{"compound": "(001)-oriented rutile manganous fluoride surface", "space_group": "P4_2/mnm", "system": "5.0 Å thick film", "method": "PBEsol+U", "remark": "not the ground state", "ionisation energy [eV]": 5.46}
{"compound": "WCoSi4", "space_group": "P4/mmm", "system": "neutral Co interstitial, 24-atom cell", "method": "GGA-PBEsol", "density of states within about 0.4 eV of the Fermi energy [states/eV per atom]": 0.360, "spin polarization near EF [%]": -2.34, "net spin magnetic moment per cell [Bohr magnetons]": 0.458, "maximum local spin moment [Bohr magnetons]": 0.286}